DFT results

Within r2SCAN+rVV10, K2Er2PaS6 (C2/m) is found to have a formation energy of -2.1 eV/atom.